{"formula": "monoclinic ordered Cd₀.₅Hg₀.₅S₀.₅Se₀.₅", "sg": "Cm", "case": "Br at the S position (site 1 of 4), 1 in 8", "xc": "SOGGA", "remark": "doubtful: it includes the strain energy of another functional's geometry", "substitution energy [eV]": 0.0}
{"formula": "trigonal Ga₆Ni₂Co", "sg": "P3̄m1", "case": "Au at the Ni position, 1 in 8", "xc": "hybrid DFT (HSE06)", "remark": "doubtful: it includes the strain energy of another functional's geometry", "substitution energy [eV]": 0.4}
{"formula": "TaGe2", "sg": "P3212", "case": "Mo substituting for Ta, 1 in 9", "xc": "DFT-LDA", "remark": "doubtful: it includes the strain energy of another functional's geometry", "substitution energy [eV]": 0.4}
{"formula": "kesterite CZTS", "case": "Rh at the Zn position, 1 in 4", "xc": "DFT (r2SCAN)", "remark": "doubtful", "substitution energy [eV]": 2.3}
{"formula": "Nb3Si2", "sg": "P4/mbm", "case": "Ir substituting for Nb (6-fold site), 1 in 18", "xc": "GAM", "remark": "doubtful: it includes the strain energy of another functional's geometry", "substitution energy [eV]": 1.6}
{"formula": "InAl5N3As3", "sg": "Cm", "case": "Se substituting for As (site 2 of 3), 1 in 9", "xc": "AM05", "remark": "doubtful: it includes the strain energy of another functional's geometry", "substitution energy [eV]": -0.6}
{"formula": "L21 AlCu₂Ti", "case": "Zn at the Ti position, 1 in 8", "xc": "DFT (PBEsol)", "substitution energy [eV]": 1.0}
{"formula": "orthorhombic PdZrSi", "sg": "Pnma", "case": "Ga at the Si position, 1 in 8", "xc": "DFT (r2SCAN)", "substitution energy [eV]": 0.8}
{"formula": "cubic Cu₃N (copper nitride)", "sg": "Pm3̄m", "case": "Ag at the Cu position, 1 in 24", "xc": "r2SCAN+SOC", "remark": "doubtful: it includes the strain energy of another functional's geometry", "substitution energy [eV]": 0.8}
{"formula": "triclinic ordered NbWSe₂.₅Te₁.₅", "sg": "P1", "case": "Bi at the Te position (site 3 of 3), 1 in 6", "xc": "r2SCAN+D3(BJ)", "substitution energy [eV]": 1.1}
{"formula": "Ba2Al3", "sg": "P-1", "case": "Zn substituting for Al (site 1 of 2), 1 in 18", "xc": "DFT (PBEsol)", "substitution energy [eV]": 0.0}
{"formula": "rhombohedral Ga₄PtRu₃", "sg": "R3̄m", "case": "Ge at the Ga position (14-fold site), 1 in 16", "xc": "DFT (r2SCAN)", "substitution energy [eV]": 0.3}
{"formula": "ZrPd2Si2", "sg": "I4/mmm", "case": "Ge substituting for Si, 1 in 10", "xc": "DFT-LDA", "remark": "doubtful: it includes the strain energy of another functional's geometry", "substitution energy [eV]": 0.6}
{"formula": "Hf3Zr2S4Se6", "case": "Bi substituting for Hf (next to 6 Se) in a sheet, 1 in 6", "xc": "DFT (PBEsol)", "substitution energy [eV]": 4.0}
{"formula": "triclinic AlIn₅As₄Sb₂", "sg": "P1", "case": "Se at the Sb position (next to 1 Al and 3 In), 1 in 4", "xc": "PET-OMat-S (machine-learned potential)", "substitution energy [eV]": -0.9}
{"formula": "Cu3Au-type Pt₃Mn", "case": "Ta at the Mn position, 1 in 8", "xc": "DFT (r2SCAN)", "remark": "doubtful", "substitution energy [eV]": -1.5}